HSE06 run on HfO2 (space group Pca21), Sr on Hf's site next to Ta on Hf's site, charge -2, spin 1/2, about C1 symmetry, nucleus: Hf with 7 O at 1.95 to 2.28 Å, 3.96 Å from the atom with the most spin (remark: hardly checked against measurements for such a metal; the electron may be partly the host's own; the isotropic part lacks core polarization) finished: ¹⁷⁷Hf HFC principal value Aii (lowest in magnitude) = 5.97 MHz, ¹⁷⁷Hf A-tensor eigenvalue of intermediate magnitude = 6.09 MHz, ¹⁷⁷Hf HFC principal value Aii (greatest in magnitude) = 7.52 MHz